crystal; symmetry; case; functional; work function Φ [eV]
AcSi2; P42/mmc, No. 131; (110) slab; r2SCAN+rVV10; 3.29